Simulation summary

F2 I1 Pr1 (R$\bar{3}$m)
functional: HSE06 hybrid DFT
remark: 4f levels left out
calculated min. direct gap: 4.76 eV

RuBi2 (Pnnm), (101) surface
functional: r2SCAN+rVV10
specific surface energy: 1.11 J m-2

Al1 In1 Pd4 (P2$_1$/m)
functional: r2SCAN+rVV10
mean atomic volume: 15.3 Å3/atom

MgHfF6 (Fm-3m)
functional: HSEsol
mean atomic volume: 15.5 Å3/atom

Ga2 Ir1 Ni6 Zn3 (Pmmm), (311) slab, spin polarization neglected
functional: r2SCAN meta-GGA
specific surface energy: 1.70 J m-2

Hg4 Ti5 (I4/mmm)
functional: r2SCAN meta-GGA
remark: the magnetic order is undecided
largest local moment: 0.96 Bohr magnetons
magnetization: 0.00 T
absolute DOS spin polarization at E$_F$: 0.00 %
energy change from FM to the most stable non-FM ordering: 0.0 meV per magnetic atom

Co1 Ni3 Te8 (C2/m)
functional: r2SCAN meta-GGA
K$_0$: 39 GPa

As4 B1 Ga3 (I$\bar{4}$2m), (102) slab
functional: r2SCAN meta-GGA
specific surface energy: 0.76 J m-2

HfZr2TiSi6Se2 (P4mm), (001) surface
functional: r2SCAN meta-GGA
specific surface energy: 0.28 J m-2

Au1 Pb2 Pd5 (P4/mmm)
functional: r2SCAN meta-GGA
calculated band-gap energy: 0.00 eV

SnGe2 (P-3m1), (10-11) surface
functional: r2SCAN meta-GGA
WF: 4.87 eV

Se1 Si1 Sr4 Te1 (I2$_1$2$_1$2$_1$)
functional: r2SCANh
calculated band-gap energy: 1.56 eV